Q: What does r2SCAN+rVV10 give for Mo1 Re2 Te6 (C2/m)?
A: The average nearest-neighbor distance at the 8-coordinate Re site is 2.816 Å.